{"formula": "Nb5 Pb3", "sg": "Cmmm", "xc": "optB88-vdW", "electronic density of states near the Fermi level (within about 0.2 eV) [states/eV per atom]": 0.727}
{"formula": "C3 Cd3 Se1", "sg": "P-6m2", "xc": "PBEsol", "electronic density of states near the Fermi level (within about 0.2 eV) [states/eV per atom]": 0.304}
{"formula": "Pd2 Ti1", "sg": "I4/mmm", "case": "+3% [100] uniaxial strain", "xc": "LDA", "electronic density of states near the Fermi level (within about 0.2 eV) [states/eV per atom]": 0.556, "average vF [10⁵ m/s]": 3.715, "applied uniaxial stress (σ > 0 for tension) [GPa]": -2.723}
{"formula": "Ge4 Mo1 V1", "sg": "C2/m", "xc": "WC", "electronic density of states near the Fermi level (within about 0.2 eV) [states/eV per atom]": 0.407}
{"formula": "F5 Se2 Si1", "sg": "C2/m", "case": "sheared by +1.5% between the [100] and [010] axes", "xc": "LDA", "electronic density of states near the Fermi level (within about 0.2 eV) [states/eV per atom]": 0.128}
{"formula": "Al1 Hf2 N3", "sg": "Immm", "xc": "r2SCAN", "electronic density of states near the Fermi level (within about 0.2 eV) [states/eV per atom]": 0.219}
{"formula": "Ga1 Pt2 Ti3", "sg": "P4/mmm", "xc": "r²SCAN+SOC", "electronic density of states near the Fermi level (within about 0.2 eV) [states/eV per atom]": 0.974}
{"formula": "CoAlSb", "sg": "F-43m", "xc": "PBEsol", "electronic density of states near the Fermi level (within about 0.2 eV) [states/eV per atom]": 0.468, "average vF [10⁵ m/s]": 6.231, "Hill-averaged shear modulus GH [GPa]": 60.83, "Young's modulus (Voigt–Reuss–Hill average) [GPa]": 158.3, "second-order elastic constant C11 [GPa]": 212.8, "second-order elastic constant C12 [GPa]": 92.75}